DFT results

| formula | symmetry | functional | remark | result |
|---|---|---|---|---|
| Sc₂Ti₂O₇ | C2/m, monoclinic | r2SCAN meta-GGA | without LO-TO splitting | highest zone-center phonon 889 cm⁻¹ |
| NaZnAs | Pnma, orthorhombic | HSE06, with r2SCAN's spin-orbit correction | - | calculated band gap in the photodiode 0.97 eV |
| CdZn₃Se₄ | P4̄3m, cubic | r2SCAN+rVV10 | - | formation energy -0.79 eV per atom |
| AgCd₃ | P6̄m2, hexagonal | r2SCAN meta-GGA | - | spin polarisation of the current, negative for the minority spin 0.00 %; lowest plasma frequency of any direction 7.72 eV; highest plasma frequency of any direction 7.77 eV; resistivity times mean free path 11.8 10⁻¹⁶ Ω m²; resistivity times mean free path, along the best axis 11.3 10⁻¹⁶ Ω m²; resistivity times mean free path, along the worst axis 13.0 10⁻¹⁶ Ω m² |